According to transition-state theory on rev-vdW-DF2//r²SCAN+rVV10, HfCl4 adsorbed on a full inhibitor layer of butylphosphonic acid (bound by BuPO3H2 → PC4H10O3* + H*; 2.8 per nm²) on wurtzite CoO(0001) with 5.7 bridging OH per nm² (a model of native cobalt oxide) (slab cell with a surface area of 1.40 nm²) (remark: not checked against measurements; it binds more strongly between the inhibitors; this method nearly closes the oxide's gap; with estimated vibrations) has an Arrhenius activation energy of molecular desorption at 250 °C of 1.33 eV, a log10(k_des/s⁻¹) for molecular desorption at 150 °C of 2.6, a log10(k_des/s⁻¹) for molecular desorption at 250 °C of 5.6 and a log10(k_des/s⁻¹) for molecular desorption at 350 °C of 7.7.
At the optB88-vdW//r²SCAN+rVV10 level, the reaction Mo(cht)(CO)3 → C10H7MoO3* + H* (by C-H scission; Mo(cht)(CO)3 = tricarbonyl(cycloheptatriene)molybdenum) at a full inhibitor layer of butanethiol (bound by BuSH → C4H9S* + ½ H2; 6.1 per nm²) on pristine W(110) (slab cell with a surface area of 1.48 nm²) (remark: not checked against measurements; from a constrained structure, not a true saddle; the inhibitors move aside, over an unknown barrier) shows a transition-state energy referenced to the reactants at infinite separation of 7.29 eV and a change in transition-state energy due to the inhibitor (inhibited − uninhibited, most favorable site on each) of 12.01 eV.
At the transition-state theory on rev-vdW-DF2//r²SCAN+rVV10 level, (tert-butylimido)tris(dimethylamido)tantalum adsorbed on a full inhibitor layer of aniline (bound by aniline → C6H6N* + ½ H2; 5.4 per nm²) on bare Cu(111) (1.48 nm² cell, gas at 10 Pa) (remark: not checked against measurements; with estimated vibrations) shows a log10 of the equilibrium fractional coverage of the molecular (non-dissociated) precursor state at 250 °C, ignoring its reactions of -10.8.
According to transition-state theory on optB88-vdW//r²SCAN+rVV10, Co(CO)3(NO) adsorbed on pristine Co(0001) (cell footprint 0.84 nm², gas pressure set to 10 Pa) (remark: not checked against measurements) has a log10 of the equilibrium fractional coverage of the molecular (non-dissociated) precursor state at 250 °C, ignoring its reactions of 0.0.
According to transition-state theory on r²SCAN+rVV10, bis(ethylcyclopentadienyl)ruthenium adsorbed on a full inhibitor layer of butanethiol (bound by BuSH → C4H9S* + ½ H2; 5.7 per nm²), less one molecule per cell, on Ru(0001) surface covered by a quarter monolayer of oxygen on hcp sites in a (2×2) pattern (slab cell with a surface area of 1.76 nm²) (remark: not checked against measurements; the reference layer relaxed to a lower form; with estimated vibrations) has a log10(k_des/s⁻¹) for molecular desorption at 150 °C of 12.4.
According to HSE06-D3(BJ)//r²SCAN+rVV10, the reaction O-H* + MoO2Cl2 → O-MoO2Cl* + HCl at a full inhibitor layer of 3-hexyne (bound by hexyne + H* → C6H11*; 2.5 per nm²), less one molecule per cell, on amorphous HfO2 with 6.7 OH per nm² (1.19 nm² cell) (remark: not checked against measurements; one patch of a glass that a learned potential made) has a ΔE_r for forming the adsorbed products from the non-interacting reactants of -1.40 eV and an overall reaction energy, separated reactants to separated products of -0.81 eV.
At the optB88-vdW//r²SCAN+rVV10 level, the reaction Ru(PhEt)* + H2 → RuH(PhEt·H)* on amorphous MoO3 with 4.1 OH per nm² (a model of molybdenum's native oxide), carrying the product of Ru(PhEt)(Et-chd) → Ru(PhEt)* + Et-chd (1.46 nm² cell) (remark: not checked against measurements; a lower path may exist; a structure isn't fully relaxed; an approximate top, which may be no true saddle; includes a rearrangement of the surface; its electronic state is in doubt; one patch of a glass that a learned potential made; the precursor's own reaction is doubtful) shows an activation barrier from the adsorbed state of 1.16 eV.
At the rev-vdW-DF2//r²SCAN+rVV10 level, the reaction [C2H3O2]* + Ru(tmm)(CO)3 → [C2H3O2]Ru(tmm)(CO)2* + CO (Ru(tmm)(CO)3 = tricarbonyl(trimethylenemethane)ruthenium) at a full inhibitor layer of acetic acid (bound by AcOH → C2H3O2* + ½ H2; 7.2 per nm²), less one molecule per cell, on pristine Pt(111) (slab cell with a surface area of 1.67 nm²) (remark: not checked against measurements) shows a ΔE_r for forming the adsorbed products from the non-interacting reactants of -0.69 eV and an overall reaction energy, separated reactants to separated products of 1.08 eV.
At the transition-state theory on optB88-vdW//r²SCAN+rVV10 level, the reaction O-H* + Hf(NMe2)4 → O-Hf(NMe2)3* + HNMe2 (Hf(NMe2)4 = tetrakis(dimethylamido)hafnium) at a full inhibitor layer of pyridine (bound by pyridine → pyridine*; 1.9 per nm²), less one molecule per cell, on disordered RuO₂ adlayer on Ru(0001) with surface OH coverage of 3.8 per nm² (model of native RuOx on Ru) (cell footprint 1.57 nm², gas pressure set to 10 Pa) (remark: not checked against measurements; from a constrained structure, not a true saddle; its electronic state is in doubt; one patch of a glass that a learned potential made; with estimated vibrations) shows a base-10 logarithm of the per-site net rate in s⁻¹ at 150 °C, assuming no competing reactions of 4.1, a base-10 logarithm of the per-site net rate in s⁻¹ at 250 °C, assuming no competing reactions of 4.1 and a base-10 logarithm of the per-site net rate in s⁻¹ at 350 °C, assuming no competing reactions of 4.0.
At the transition-state theory on r²SCAN+rVV10 level, the reaction Ru(dmpd)* + H2 → RuH(dmpd)* + H* (with that H on an atom that held the fragment) on methylated amorphous SiO2 (a model of SiOCH), with 2.8 Si-CH3 and 1.4 OH per nm², carrying the product of O-H* + Ru(dmpd)2 → O-Ru(dmpd)* + Hdmpd (cell footprint 1.45 nm², gas pressure set to 10 Pa) (remark: not checked against measurements; one patch of a glass that a learned potential made; the precursor's own reaction is doubtful; the product can fall back, so it assumes a further step that takes 1 s; the slab may have a lower form) shows a base-10 logarithm of the per-site net rate in s⁻¹ at 150 °C, assuming no competing reactions of -16.4, a base-10 logarithm of the per-site net rate in s⁻¹ at 250 °C, assuming no competing reactions of -15.2, a base-10 logarithm of the per-site net rate in s⁻¹ at 350 °C, assuming no competing reactions of -14.5 and a base-10 logarithm of the per-site net rate in s⁻¹ at 450 °C, assuming no competing reactions of -13.9.
At the transition-state theory on r²SCAN+rVV10 level, the reaction HfCl4 → HfCl3* + Cl* on bare tetragonal W2N(001), of the β-Mo2N type (1.46 nm² cell, gas at 10 Pa) (remark: this method missed its lab check on sticking probabilities; a structure isn't fully relaxed; the product can fall back, so it assumes a further step that takes 1 s; the slab has a lower form) shows a base-10 logarithm of the per-site net rate in s⁻¹ at 150 °C, assuming no competing reactions of -8.0, a base-10 logarithm of the per-site net rate in s⁻¹ at 250 °C, assuming no competing reactions of -6.3, a base-10 logarithm of the per-site net rate in s⁻¹ at 350 °C, assuming no competing reactions of -5.1 and a base-10 logarithm of the per-site net rate in s⁻¹ at 450 °C, assuming no competing reactions of -4.3.
According to transition-state theory on HSE06-D3(BJ)//r²SCAN+rVV10, the reaction O-H* + HfCl4 → O-HfCl3* + HCl at a full inhibitor layer of butanethiol (bound by BuSH + OH* → C4H9S* + H2O; 5.8 per nm²), less one molecule per cell, on (0001) facet of hexagonal La₂O₃ bearing 10.0 hydroxyl (OH) groups per square nanometer (cell footprint 1.20 nm², gas pressure set to 10 Pa) (remark: not checked against measurements; from a constrained structure, not a true saddle; the separated products may be too high; the slab has a lower form; the surface has many forms, and lower ones may exist; the true top may be higher; with estimated vibrations) has a base-10 logarithm of the per-site net rate in s⁻¹ at 150 °C, assuming no competing reactions of 3.3, a base-10 logarithm of the per-site net rate in s⁻¹ at 250 °C, assuming no competing reactions of 2.6 and a base-10 logarithm of the per-site net rate in s⁻¹ at 350 °C, assuming no competing reactions of 2.2.